DFT results

| Crystal | Case | Theory | Remark | Result |
|---|---|---|---|---|
| reaction MoH(Cp)* → Mo(Cp)* + H* on Mo(111) | - | optB88-vdW//rev-vdW-DF2 | the same calculation in rev-vdW-DF2 missed its lab check | ETS − EIS, with the adsorbed reactant as initial state 0.12 eV |
| amorphous Si₃N₄ surface with 4.3 NH₂ nm⁻² and 4.3 NH nm⁻² | reaction N-H* + SiH3Cl → N-SiH2Cl* + H2, at a gas pressure of 10 Pa, in a 1.16 nm² simulation cell | transition-state theory on ωB97M-V//r2SCAN+rVV10 | r2SCAN+rVV10 missed its lab check on sticking probabilities; its edge-sharing tetrahedra may be unusually reactive; one patch of a glass that a learned potential made; other bonds change too; the slab has a lower form; with estimated vibrations | log10 of the site-normalized net reaction rate in s⁻¹ at 150 °C, with competing channels neglected -9.8; log10 of the site-normalized net reaction rate in s⁻¹ at 250 °C, with competing channels neglected -7.9; log10 of the site-normalized net reaction rate in s⁻¹ at 350 °C, with competing channels neglected -6.6; log10 of the site-normalized net reaction rate in s⁻¹ at 450 °C, with competing channels neglected -5.7 |
| gas-phase formation of TiF₃I and HF from TiF₄ and HI by protonolysis | - | transition-state theory with Eckart tunneling on PBE0-D3(BJ)//ωB97X-D3(BJ) | the same calculation in ωB97M-V missed its lab check on rates | base-10 logarithm of the limiting high-pressure rate constant k∞ in cm³ molecule⁻¹ s⁻¹ at 100 °C -20.9; base-10 logarithm of the limiting high-pressure rate constant k∞ in cm³ molecule⁻¹ s⁻¹ at 200 °C -19.2; base-10 logarithm of the limiting high-pressure rate constant k∞ in cm³ molecule⁻¹ s⁻¹ at 300 °C -18.0; base-10 logarithm of the limiting high-pressure rate constant k∞ in cm³ molecule⁻¹ s⁻¹ at 400 °C -17.1 |
| free-standing brookite TiO₂(001) slab with 6 cation layers | planes indexed using lattice constants 9.2, 5.4, 5.1 Å, after adsorption of 2 HCl on each face of the 50 Å² cell | r2SCAN+rVV10 | not checked against measurements | ⟨d_bond⟩ in cation layer 1 from the surface (both faces averaged) 1.959 angstrom; ⟨d_bond⟩ in cation layer 2 from the surface (both faces averaged) 1.944 angstrom; ⟨d_bond⟩ in cation layer 3 from the surface (both faces averaged) 1.942 angstrom |